{"formula": "SrMn2F6", "sg": "C2/m", "case": "(010) surface, 4.1 Å film", "xc": "PBEsol+DMFT", "remark": "not the ground state", "largest screened d-shell local moment in the paramagnetic phase [Bohr magnetons]": 4.909, "instantaneous d-shell moment (maximum over sites) [Bohr magnetons]": 4.918}
{"formula": "CoRhAs2", "sg": "No. 31", "xc": "PBEsol+DMFT", "largest screened d-shell local moment in the paramagnetic phase [Bohr magnetons]": 0.219, "instantaneous d-shell moment (maximum over sites) [Bohr magnetons]": 1.405, "quasiparticle mass renormalization": 1.309}
{"formula": "RuPt2", "sg": "No. 139", "xc": "PBEsol+DMFT", "largest screened d-shell local moment in the paramagnetic phase [Bohr magnetons]": 0.313, "instantaneous d-shell moment (maximum over sites) [Bohr magnetons]": 1.623}
{"formula": "L10 titanium monoaluminide", "case": "arsenic dopant on an aluminum site, 12.5% As-doped", "xc": "PBEsol+DMFT", "largest screened d-shell local moment in the paramagnetic phase [Bohr magnetons]": 0.209, "instantaneous d-shell moment (maximum over sites) [Bohr magnetons]": 1.648}
{"formula": "CaMn4Ge6", "sg": "No. 121", "xc": "PBEsol+DMFT", "largest screened d-shell local moment in the paramagnetic phase [Bohr magnetons]": 1.251, "instantaneous d-shell moment (maximum over sites) [Bohr magnetons]": 2.253, "quasiparticle mass renormalization": 2.482}
{"formula": "NiGaF6", "sg": "No. 148", "xc": "PBEsol+DMFT", "largest screened d-shell local moment in the paramagnetic phase [Bohr magnetons]": 2.815, "instantaneous d-shell moment (maximum over sites) [Bohr magnetons]": 2.844}
{"formula": "BiInNi2O6", "sg": "No. 146", "xc": "PBEsol+DMFT", "remark": "doubtful: the run may have ended in a false, metastable or unconverged electronic or spin state", "largest screened d-shell local moment in the paramagnetic phase [Bohr magnetons]": 1.021, "instantaneous d-shell moment (maximum over sites) [Bohr magnetons]": 1.504}
{"formula": "MgMnTeO6", "sg": "P312", "case": "neutral O vacancy, 27-atom cell", "xc": "PBEsol+DMFT", "remark": "not the ground state", "largest screened d-shell local moment in the paramagnetic phase [Bohr magnetons]": 3.175, "instantaneous d-shell moment (maximum over sites) [Bohr magnetons]": 3.370}
{"formula": "cobalt phosphosulphide (CoPS)", "sg": "No. 29", "case": "iron dopant on a cobalt site, site fraction 1/8", "xc": "PBEsol+DMFT", "largest screened d-shell local moment in the paramagnetic phase [Bohr magnetons]": 1.145, "instantaneous d-shell moment (maximum over sites) [Bohr magnetons]": 1.788}
{"formula": "TiHf2C2N", "sg": "No. 156", "xc": "PBEsol+DMFT", "largest screened d-shell local moment in the paramagnetic phase [Bohr magnetons]": 0.074, "instantaneous d-shell moment (maximum over sites) [Bohr magnetons]": 1.470}
{"formula": "Sc3MnAl3Si2", "sg": "P31m", "case": "neutral Si-on-Al antisite, 27-atom cell", "xc": "PBEsol+DMFT", "remark": "not the ground state", "largest screened d-shell local moment in the paramagnetic phase [Bohr magnetons]": 1.896, "instantaneous d-shell moment (maximum over sites) [Bohr magnetons]": 2.559}
{"formula": "L12 TiCo3", "sg": "No. 221", "case": "niobium dopant on a titanium site, site fraction 1/8", "xc": "PBEsol+DMFT", "largest screened d-shell local moment in the paramagnetic phase [Bohr magnetons]": 0.373, "instantaneous d-shell moment (maximum over sites) [Bohr magnetons]": 1.738}
{"formula": "Pd2O3", "sg": "Cmmm", "xc": "PBEsol+DMFT", "largest screened d-shell local moment in the paramagnetic phase [Bohr magnetons]": 1.015, "instantaneous d-shell moment (maximum over sites) [Bohr magnetons]": 1.411}
{"formula": "Mn3SnN", "sg": "No. 221", "case": "sulfur dopant on a nitrogen site, site fraction 1/7", "xc": "PBEsol+DMFT", "largest screened d-shell local moment in the paramagnetic phase [Bohr magnetons]": 1.486, "instantaneous d-shell moment (maximum over sites) [Bohr magnetons]": 2.419}
{"formula": "cuprous hexafluoroantimonate (CuSbF6)", "sg": "No. 225", "case": "bismuth dopant on an antimony site, site fraction 1/4", "xc": "PBEsol+DMFT", "largest screened d-shell local moment in the paramagnetic phase [Bohr magnetons]": 0.957, "instantaneous d-shell moment (maximum over sites) [Bohr magnetons]": 0.992}
{"formula": "ZrTiN2", "sg": "P-3m1", "case": "neutral Ti vacancy, 32-atom cell", "xc": "PBEsol+DMFT", "largest screened d-shell local moment in the paramagnetic phase [Bohr magnetons]": 0.103, "instantaneous d-shell moment (maximum over sites) [Bohr magnetons]": 1.388}
{"formula": "Ta2NiSi2", "sg": "No. 12", "case": "(0 0 1)-oriented surface, film 8.0 angstroms in thickness", "xc": "PBEsol+DMFT", "largest screened d-shell local moment in the paramagnetic phase [Bohr magnetons]": 0.022, "instantaneous d-shell moment (maximum over sites) [Bohr magnetons]": 0.983, "quasiparticle mass renormalization": 1.037}
{"formula": "CoTi2Se4", "sg": "No. 12", "case": "(1 1 0)-oriented surface, film 10.0 angstroms in thickness", "xc": "PBEsol+DMFT", "largest screened d-shell local moment in the paramagnetic phase [Bohr magnetons]": 1.173, "instantaneous d-shell moment (maximum over sites) [Bohr magnetons]": 1.646, "quasiparticle mass renormalization": 3.041}
{"formula": "Mn2Te3", "sg": "No. 193", "case": "(10-11)-oriented surface, film 6.1 angstroms in thickness", "xc": "PBEsol+DMFT", "largest screened d-shell local moment in the paramagnetic phase [Bohr magnetons]": 3.657, "instantaneous d-shell moment (maximum over sites) [Bohr magnetons]": 3.790}
{"formula": "ScFe4Ga4Al4", "sg": "No. 139", "xc": "PBEsol+DMFT", "largest screened d-shell local moment in the paramagnetic phase [Bohr magnetons]": 0.926, "instantaneous d-shell moment (maximum over sites) [Bohr magnetons]": 1.883}
{"formula": "Ti3Pd2PtIn3", "sg": "P-62m", "xc": "PBEsol+DMFT", "largest screened d-shell local moment in the paramagnetic phase [Bohr magnetons]": 0.445, "instantaneous d-shell moment (maximum over sites) [Bohr magnetons]": 1.687, "quasiparticle mass renormalization": 1.487}
{"formula": "MnRuNiGa", "sg": "No. 216", "case": "neutral ruthenium on the gallium site, 32-atom supercell", "xc": "PBEsol+DMFT", "largest screened d-shell local moment in the paramagnetic phase [Bohr magnetons]": 3.466, "instantaneous d-shell moment (maximum over sites) [Bohr magnetons]": 3.653}
{"formula": "thallium cobalt trichloride (TlCoCl3)", "sg": "No. 194", "xc": "PBEsol+DMFT", "largest screened d-shell local moment in the paramagnetic phase [Bohr magnetons]": 2.868, "instantaneous d-shell moment (maximum over sites) [Bohr magnetons]": 2.893}
{"formula": "In7NiSe8", "sg": "No. 8", "case": "well-separated dopants", "xc": "PBEsol+DMFT", "largest screened d-shell local moment in the paramagnetic phase [Bohr magnetons]": 0.654, "instantaneous d-shell moment (maximum over sites) [Bohr magnetons]": 1.058}